Simulation summary

At the r2SCAN meta-GGA level, orthorhombic CaSnO3 shows a self-trapped hole level depth of 1.68 eV, a self-trapped hole (STH) binding energy of 0.58 eV and a STH level depth on oxygen of 1.68 eV.
According to r2SCAN meta-GGA, the (110) surface of Zr5Hg3 (space group P4/mmm) has a workfunction of 3.79 eV.
At the r2SCAN meta-GGA level, Sr3Hg2Sn3 (space group Cmcm, no. 63) shows a magnetic moment of 0.00 μB/atom.
According to r²SCAN+rVV10, the (001) surface of Ag2CdSiTe4 (space group I-42m) has a semi-local DFT electron affinity (EA) of 3.99 eV and a semilocal IP of 4.77 eV.
At the r2SCAN meta-GGA level, the Fe5Ga(001) surface (space group Cmmm, no. 65) shows an E_surf of 2.21 J/m².
According to r²SCAN+U+rVV10, pyrophanite (MnTiO3) (space group R-3) has a calculated band gap of 2.59 eV.
According to r2SCAN meta-GGA, ErWB4 (space group Pbam) has a shear modulus of elasticity of 208 GPa and a Young's modulus of elasticity of 483 GPa.
At the r²SCAN+rVV10 level, MgB12C2 (space group Imma) shows a magnetic moment of 0.00 μB/atom.
According to r²SCAN+rVV10, Y5Pb3 (space group P63/mcm, no. 193) (remark: the magnetic order is undecided) has a magnetic moment of 0.04 μB/atom.
According to the study of a defect in HSE06 (with r²SCAN's lattice and size correction), F at an interstitial site in AgHg2GaS4 (space group I-42m, no. 121) has an E_C − E_D (HSE06) of 0.26 eV, a HSE06 acceptor ionisation energy of the defect, measured from the top of the valence band of 0.96 eV and a min(E_T − E_V, E_C − E_T) for the deepest defect level in HSE06 of 0.26 eV.
At the the study of a defect (r²SCAN, against HSE06's band edges) level, Pb incorporated on the Se sublattice in ordered BeTe0.75Se0.25 (space group P-4m2, no. 115) shows a formation energy of the defect with the Fermi level at mid-gap, under growth conditions that favour it of 2.45 eV.
According to HSE06 hybrid DFT, ZnGa2GeN4 (space group I-42m, no. 121) has an electron Fermi-surface complexity factor calculated with the HSE06 hybrid functional of 1, an effective mass m* of electrons along the axis of smallest mass from the HSE06 hybrid functional of 0.20 m₀, a HSE06 electron effective mass along the heaviest direction of 0.21 m₀, a smallest HSE06-calculated vertical energy difference between the electron band and the next band near the CB edge of 1.38 eV, an assured Fermi surface complexity factor for electrons from HSE06 of 1 and an assured HSE06 electron DOS effective mass of 0.20 m₀.
According to r2SCAN meta-GGA, Sn(PO4)F (space group C2/c, no. 15) has a volume per atom of 13.1 A^3/atom.
According to the study of a defect (r²SCAN, against HSE06's band edges), F at an interstitial site in Zn2TiO4 (space group Imma, no. 74) has a formation energy of the defect with the Fermi level at mid-gap, under growth conditions that favour it of 1.98 eV and an interstitial E_f at E_F = E_g/2 (elemental chemical potential) of -0.82 eV.
At the RPBE level, the Zr2NiGa3(20-1) surface (space group Cm, no. 8) shows a hydrogen adsorption energy calculated with the RPBE functional of -0.34 eV, an adsorption energy of CO calculated with the RPBE functional of -1.544 eV and a RPBE ΔΔE_ads (H − CO) of 1.21 eV.
According to a search for hops corrected in HSE06 (with a learned potential, which alone relaxed some or all structures), PrGaO3 (space group Pnma) has a lowest barrier to long-range interstitial Cu migration with the HSE06 hybrid functional of 0.531 eV.
At the r2SCAN meta-GGA level, the InGaSnO5(011) surface (space group Pnma, no. 62) shows an E_surf of 0.81 J/m².
According to r2SCAN meta-GGA, CrNb8Mo3O32 (space group P1) has a formation energy from the elements of -2.53 eV/atom.
According to HSE06 hybrid DFT, Gd4SiTe3 (space group I4/mmm, no. 139) has a calculated band gap of 0.00 eV.
At the DD-r²SCANH with spin-orbit coupling level, Ga4GeAs2Se (space group I-42m, no. 121) shows a DD-r2SCANH minimum direct gap minus fundamental gap of 0.00 eV.
According to r2SCAN meta-GGA, NiAl7W12O48 (space group P1, no. 1) has a volume per atom of 15.4 A^3/atom.
At the r²SCAN+rVV10 level, Al at an interstitial site in ordered CdTe0.8Se0.2 (space group P3m1, no. 156) (remark: with one Cd atom pushed out of its site, may include the filling of a band, with the framework broken) shows an E_b of one added Al atom of -1.71 eV.
According to r2SCAN meta-GGA, La2Mn3FeSi4 (space group P-4m2, no. 115) has a magnetic moment of 0.27 μB/atom.
At the the study of adsorption in HSE06+D4 (starting from r²SCAN's structures) level, the Co2GaGe2(0001) surface (space group P-3m1, no. 164) shows a ΔE_ads of H (HSE06-D4) of -0.14 eV, a CO adsorption energy (HSE06+D4) of -1.54 eV and an E_ads(H) − E_ads(CO) (HSE06+D4) of 1.40 eV.